Simulation summary

With DFT (r2SCAN), we obtain for TaNb₅Rh₂ (P4̄m2, no. 115) a mean Bader basin volume (Ta) of 16.4 Å³, a mean Bader basin volume (Nb) of 15.5 Å³ and a mean Bader basin volume (Rh) of 21.3 Å³.
With DFT (r2SCAN), we obtain for Au4Ga (Cmmm) a mean Bader basin volume (Au) of 20.0 Å³ and a mean Bader basin volume (Ga) of 12.1 Å³.
With r²SCAN+rVV10, we obtain for Nb₂MoSe₄S₂ (R3m, no. 160) a mean Bader basin volume (Nb) of 13.4 Å³, a mean Bader basin volume (Mo) of 13.5 Å³, a mean Bader basin volume (Se) of 25.5 Å³ and a mean Bader basin volume (S) of 22.6 Å³.
With DFT (r2SCAN), we obtain for K₂BaCd₂O₄ (C2/m, no. 12) a mean Bader basin volume (K) of 21.0 Å³, a mean Bader basin volume (Ba) of 23.8 Å³, a mean Bader basin volume (Cd) of 21.7 Å³ and a mean Bader basin volume (O) of 17.1 Å³.
Calculations on Mo₂Rh₃Zn (P4/mmm, no. 123) with DFT (r2SCAN) yield a mean Bader basin volume (Mo) of 13.3 Å³, a mean Bader basin volume (Rh) of 15.7 Å³ and a mean Bader basin volume (Zn) of 10.9 Å³.
Calculations on Cu₃NbO₄ (I4̄2m, no. 121) with DFT (r2SCAN) yield a mean Bader basin volume (Cu) of 12.5 Å³, a mean Bader basin volume (Nb) of 11.5 Å³ and a mean Bader basin volume (O) of 12.5 Å³.
With DFT (r2SCAN), we obtain for LaPd3As2 (C2/m) a mean Bader basin volume (La) of 21.1 Å³, a mean Bader basin volume (Pd) of 17.9 Å³ and a mean Bader basin volume (As) of 18.6 Å³.
With DFT (r2SCAN), we obtain for PtCuAu₂ (R3m, no. 160) a mean Bader basin volume (Pt) of 16.9 Å³, a mean Bader basin volume (Cu) of 11.2 Å³ and a mean Bader basin volume (Au) of 17.1 Å³.
Calculations on W2Mn5SiB2 (P4/mbm) with DFT (r2SCAN) yield a mean Bader basin volume (W) of 13.9 Å³, a mean Bader basin volume (Mn) of 9.9 Å³, a mean Bader basin volume (Si) of 12.2 Å³ and a mean Bader basin volume (B) of 8.3 Å³.
Calculations on La2Ni4BiSb3 (P-4m2) with DFT (r2SCAN) yield a mean Bader basin volume (La) of 22.5 Å³, a mean Bader basin volume (Ni) of 15.5 Å³, a mean Bader basin volume (Bi) of 24.7 Å³ and a mean Bader basin volume (Sb) of 25.1 Å³.
With DFT (r2SCAN), we obtain for RhPt₃B₂ (C2/m, no. 12) a mean Bader basin volume (Rh) of 14.5 Å³, a mean Bader basin volume (Pt) of 16.8 Å³ and a mean Bader basin volume (B) of 5.8 Å³.
With DFT (r2SCAN), we obtain for Ca₄YZn₅ (P4/mmm, no. 123) a mean Bader basin volume (Ca) of 15.4 Å³, a mean Bader basin volume (Y) of 17.9 Å³ and a mean Bader basin volume (Zn) of 32.1 Å³.
Calculations on Sc₃PtSn₃ (C2/m, no. 12) with DFT (r2SCAN) yield a mean Bader basin volume (Sc) of 12.7 Å³, a mean Bader basin volume (Pt) of 27.5 Å³ and a mean Bader basin volume (Sn) of 29.9 Å³.
Calculations on Cu₁₂Mo₃O₁₆(SO₄)₅ (Pm, no. 6) with r²SCAN+U yield a mean Bader basin volume (Cu) of 9.9 Å³, a mean Bader basin volume (Mo) of 10.8 Å³, a mean Bader basin volume (S) of 3.5 Å³ and a mean Bader basin volume (O) of 14.0 Å³.
With DFT (r2SCAN), we obtain for Ag₃Sb₄F₂₄ (I4̄3d, no. 220) a mean Bader basin volume (Ag) of 17.7 Å³, a mean Bader basin volume (Sb) of 8.2 Å³ and a mean Bader basin volume (F) of 15.7 Å³.
With DFT (r2SCAN), we obtain for Tb₃Mn₂C₆ (P6₃/m, no. 176) a mean Bader basin volume (Tb) of 16.1 Å³, a mean Bader basin volume (Mn) of 12.4 Å³ and a mean Bader basin volume (C) of 11.6 Å³.
With r²SCAN+rVV10, we obtain for Rb₂LiNbS₄ (P1̄, no. 2) a mean Bader basin volume (Rb) of 28.5 Å³, a mean Bader basin volume (Li) of 3.7 Å³, a mean Bader basin volume (Nb) of 14.4 Å³ and a mean Bader basin volume (S) of 36.9 Å³.
Calculations on Sr₂ZnTe₂F₂ (P4̄m2, no. 115) with DFT (r2SCAN) yield a mean Bader basin volume (Sr) of 18.0 Å³, a mean Bader basin volume (Zn) of 16.6 Å³, a mean Bader basin volume (Te) of 43.1 Å³ and a mean Bader basin volume (F) of 14.6 Å³.
Calculations on Mn3GeC (Cmcm) with DFT (r2SCAN) yield a mean Bader basin volume (Mn) of 10.6 Å³, a mean Bader basin volume (Ge) of 17.4 Å³ and a mean Bader basin volume (C) of 9.9 Å³.
Calculations on Tl₅PaS₅ (C2/m, no. 12) with r²SCAN+rVV10 yield a mean Bader basin volume (Tl) of 31.9 Å³, a mean Bader basin volume (Pa) of 19.2 Å³ and a mean Bader basin volume (S) of 28.0 Å³.
Calculations on Rb6InP3S14 (C2/c) with r²SCAN+rVV10 yield a mean Bader basin volume (Rb) of 28.1 Å³, a mean Bader basin volume (In) of 15.9 Å³, a mean Bader basin volume (P) of 9.9 Å³ and a mean Bader basin volume (S) of 31.9 Å³.
With DFT (r2SCAN), we obtain for V4Pt2CN (P-3m1) a mean Bader basin volume (V) of 8.6 Å³, a mean Bader basin volume (Pt) of 19.6 Å³, a mean Bader basin volume (C) of 10.2 Å³ and a mean Bader basin volume (N) of 9.4 Å³.
Calculations on Cu₃Al₂(SeO₃)₆ (P2₁/c, no. 14) with r²SCAN+U yield a mean Bader basin volume (Cu) of 10.3 Å³, a mean Bader basin volume (Al) of 3.3 Å³, a mean Bader basin volume (Se) of 14.6 Å³ and a mean Bader basin volume (O) of 13.7 Å³.
With DFT (r2SCAN), we obtain for CrNi₁₄Ga (P4/mmm, no. 123) a mean Bader basin volume (Cr) of 9.8 Å³, a mean Bader basin volume (Ni) of 10.9 Å³ and a mean Bader basin volume (Ga) of 10.9 Å³.
Calculations on YPt₃Zn₂ (P6/mmm, no. 191) with DFT (r2SCAN) yield a mean Bader basin volume (Y) of 16.0 Å³, a mean Bader basin volume (Pt) of 21.4 Å³ and a mean Bader basin volume (Zn) of 11.8 Å³.
With DFT (r2SCAN), we obtain for Ti₂CSe (P6₃/mmc, no. 194) a mean Bader basin volume (Ti) of 9.0 Å³, a mean Bader basin volume (C) of 14.0 Å³ and a mean Bader basin volume (Se) of 21.6 Å³.
With r²SCAN+rVV10, we obtain for Cs3RbAu2Bi2 (Pm) a mean Bader basin volume (Cs) of 41.2 Å³, a mean Bader basin volume (Rb) of 32.3 Å³, a mean Bader basin volume (Au) of 36.3 Å³ and a mean Bader basin volume (Bi) of 51.9 Å³.
Calculations on C4H3CuI2N2 (P21/c) with r²SCAN+rVV10 yield a mean Bader basin volume (Cu) of 14.8 Å³, a mean Bader basin volume (C) of 10.3 Å³, a mean Bader basin volume (N) of 13.3 Å³, a mean Bader basin volume (H) of 5.7 Å³ and a mean Bader basin volume (I) of 43.3 Å³.
With DFT (r2SCAN), we obtain for NbAuAl (I4mm, no. 107) a mean Bader basin volume (Nb) of 17.1 Å³, a mean Bader basin volume (Au) of 22.6 Å³ and a mean Bader basin volume (Al) of 10.0 Å³.
With DFT (r2SCAN), we obtain for Ta₃CrAl₂C (Fd3̄m, no. 227) a mean Bader basin volume (Ta) of 15.7 Å³, a mean Bader basin volume (Cr) of 17.5 Å³, a mean Bader basin volume (Al) of 11.7 Å³ and a mean Bader basin volume (C) of 11.6 Å³.
Calculations on Fr₃NaLi₂(BO₃)₂ (P1̄, no. 2) with DFT (r2SCAN) yield a mean Bader basin volume (Fr) of 38.2 Å³, a mean Bader basin volume (Na) of 9.0 Å³, a mean Bader basin volume (Li) of 3.1 Å³, a mean Bader basin volume (B) of 1.7 Å³ and a mean Bader basin volume (O) of 18.9 Å³.
With DFT (r2SCAN), we obtain for B2 GdAg a mean Bader basin volume (Gd) of 19.9 Å³ and a mean Bader basin volume (Ag) of 29.1 Å³.